Computed values

| Crystal | Case | Method | Remark | Built-in voltage V_bi (top minus bottom electron barrier, D = 0) [V] |
|---|---|---|---|---|
| wurtzite Al₀.₆₇Sc₀.₃₃N(0001) film sandwiched between two Al(111) electrodes under short-circuit boundary conditions | 8 cation planes thick, ordered alloy with zigzag chains of the rarer cation, fcc Al strained to fit the film, abrupt single-domain model, with 1/3 N added for each outermost cation at its top interface | TASK on r2SCAN+rVV10 geometries | not checked against measurements; an electrode reconstructed; such voltages were far off in lab checks, mostly with the wrong sign | -0.16 |
| a shorted capacitor of polar (Pca21) Hf0.5Zr0.5O2 (111) between Ru(0001) electrodes | 6 cation planes thick, ordered alloy, hcp Ru strained to fit the film, abrupt single-domain model, polarization counted from cubic fluorite, with 1/2 N added for each outermost cation at its top interface | TASK on r2SCAN+rVV10 geometries | not checked against measurements; such voltages were far off in lab checks, mostly with the wrong sign | 0.21 |
| short-circuited Mo(110)/Hf₀.₅Zr₀.₅O₂(001)/Mo(110) capacitor with a polar Pca2_1 film | film thickness 8 cation layers, ordered cations, bcc Mo constrained to the film's in-plane lattice, abrupt junctions, one domain, P vs. cubic fluorite, N inserted at the top interface at 1/2 per cation of the last plane | r2SCAN+rVV10 | not checked against measurements; such voltages were far off in lab checks, mostly with the wrong sign | -0.03 |
| shorted thin-film capacitor of wurtzite-structured Al₀.₆₇Sc₀.₃₃N(0001) with Ti-terminated TiN(111) as top and bottom electrodes | 8 cation planes thick, ordered alloy with zigzag chains of the rarer cation, rock-salt TiN strained to fit the film, abrupt single-domain model, with 1/3 N removed for each outermost cation at its top interface | r2SCAN+rVV10 | not checked against measurements; the electrode is strained by up to 5.6%; such voltages were far off in lab checks, mostly with the wrong sign | -0.66 |
| wurtzite Al₀.₆₇Sc₀.₃₃N(0001) film sandwiched between two Pt(111) electrodes under short-circuit boundary conditions | 8 cation planes thick, ordered alloy with zigzag chains of the rarer cation, fcc Pt strained to fit the film, abrupt single-domain model, with 2/3 N added for each outermost cation at its top interface | TASK on r2SCAN+rVV10 geometries | not checked against measurements; an electrode reconstructed; such voltages were far off in lab checks, mostly with the wrong sign | 0.31 |
| shorted capacitor of polar (Pca21) Hf0.5Zr0.5O2 (001) on W(110) and under Mo(110) | 8 cation planes thick, ordered alloy, bcc W and bcc Mo strained to fit the film, abrupt single-domain model, polarization counted from cubic fluorite | r2SCAN+rVV10 | not checked against measurements; sensitive to the k-mesh; such voltages were far off in lab checks, mostly with the wrong sign | -0.16 |
| short-circuited W(110)/Hf₀.₅Zr₀.₅O₂(001)/W(110) capacitor with a polar Pca2_1 film | 8 cation planes thick, ordered alloy, bcc W strained to fit the film, abrupt single-domain model, polarization counted from cubic fluorite, with La in place of all the outermost cations and 1/2 O removed for each outermost cation at its top interface | PBEsol on r2SCAN+rVV10 geometries | not checked against measurements; such voltages were far off in lab checks, mostly with the wrong sign | 0.21 |
| t-BaTiO₃(001) (space group P4mm) between Ir-terminated IrAl(001) electrodes in short circuit | 16 cation planes thick, ending in TiO2 below and BaO above, CsCl-type IrAl strained to fit the film, abrupt single-domain model | RPBE on r2SCAN+rVV10 geometries | not checked against measurements; the electrode is strained by up to 6.2%; a band edge may be pinned at the Fermi level; carriers spilled into the film in r2SCAN+rVV10, so barriers and fields reflect a pinned band edge, not the interface; such voltages were far off in lab checks, mostly with the wrong sign | 0.12 |
| shorted capacitor of wurtzite Al0.67Sc0.33N (0001) on Ti-ended TiN(111) and under Ru(0001) | 8 cation planes thick, ordered alloy with zigzag chains of the rarer cation, rock-salt TiN and hcp Ru strained to fit the film, abrupt single-domain model | TASK on r2SCAN+rVV10 geometries | not checked against measurements; the bottom electrode is strained by up to 5.6%; such voltages were far off in lab checks, mostly with the wrong sign | 0.49 |
| shorted capacitor of polar (Pca21) Hf0.5Zr0.5O2 (001) on Ti-ended TiN(111) and under W(110) | 8 cation planes thick, ordered alloy, rock-salt TiN and bcc W strained to fit the film, abrupt single-domain model, polarization counted from cubic fluorite | PBEsol on r2SCAN+rVV10 geometries | not checked against measurements; such voltages were far off in lab checks, mostly with the wrong sign | 0.70 |
| short-circuited Al/KNbO₃/Al heterostructure (tetragonal P4mm film, all layers (001)-oriented) | 16 cation planes thick, ending in NbO2 below and KO above, fcc Al strained to fit the film, abrupt single-domain model | r2SCAN+rVV10 | not checked against measurements; an electrode reconstructed; sensitive to the k-mesh; carriers spilled into the film in r2SCAN+rVV10, so barriers and fields reflect a pinned band edge, not the interface; such voltages were far off in lab checks, mostly with the wrong sign | 0.25 |
| wurtzite Al₀.₆₇Sc₀.₃₃N(0001) film sandwiched between two Mo(110) electrodes under short-circuit boundary conditions | 8 cation planes thick, ordered alloy with zigzag chains of the rarer cation, bcc Mo strained to fit the film, abrupt single-domain model, with 1 N added for each outermost cation at its top interface | RPBE on r2SCAN+rVV10 geometries | not checked against measurements; an electrode reconstructed; such voltages were far off in lab checks, mostly with the wrong sign | 0.81 |
| t-BaTiO₃(001) (space group P4mm) between Ru-terminated RuAl(001) electrodes in short circuit | 16 cation planes thick, ending in TiO2 below and BaO above, CsCl-type RuAl strained to fit the film, abrupt single-domain model | TASK on r2SCAN+rVV10 geometries | not checked against measurements; the electrode is strained by up to 5.9%; carriers spilled into the film in r2SCAN+rVV10, so barriers and fields reflect a pinned band edge, not the interface; such voltages were far off in lab checks, mostly with the wrong sign | -0.57 |
| orthorhombic (Pca2_1) Hf₀.₅Zr₀.₅O₂(001) ferroelectric capacitor with Ti-terminated TiN(111) electrodes at zero bias | 8 cation planes thick, ordered alloy, rock-salt TiN strained to fit the film, abrupt single-domain model, polarization counted from cubic fluorite, with 1/2 O added for each outermost cation at its top interface | TASK on r2SCAN+rVV10 geometries | not checked against measurements; such voltages were far off in lab checks, mostly with the wrong sign | -0.22 |
| tetragonal PbTiO₃(001) film (space group P4mm) between two short-circuited SrO-terminated SrRuO₃(001) electrodes | 17 cation planes thick, ending in TiO2, cubic perovskite SrRuO3 strained to fit the film, abrupt single-domain model, with Sn in place of all the outermost cations at its top interface | LDA on r2SCAN+rVV10 geometries | not checked against measurements; sensitive to spin; a band edge is near the Fermi level in r2SCAN+rVV10, so carriers may spill into the film; carriers spilled into the film in r2SCAN+rVV10, so barriers and fields reflect a pinned band edge, not the interface; such voltages were far off in lab checks, mostly with the wrong sign | -0.25 |
| short-circuited Pt/PbTiO₃/Pt heterostructure (tetragonal P4mm film, all layers (001)-oriented) | 17 cation planes thick, ending in PbO, fcc Pt strained to fit the film, single domain, with Ba in place of all the outermost cations at its top interface | r2SCAN+rVV10 | not checked against measurements; carriers spilled into the film in r2SCAN+rVV10, so barriers and fields reflect a pinned band edge, not the interface; an interface reacted; such voltages were far off in lab checks, mostly with the wrong sign | -0.40 |
| short-circuited Pd/PbTiO₃/Pd heterostructure (tetragonal P4mm film, all layers (001)-oriented) | 16 cation planes thick, ending in TiO2 below and PbO above, fcc Pd strained to fit the film, abrupt single-domain model | TASK on r2SCAN+rVV10 geometries | not checked against measurements; carriers spilled into the film in r2SCAN+rVV10, so barriers and fields reflect a pinned band edge, not the interface; such voltages were far off in lab checks, mostly with the wrong sign | 0.81 |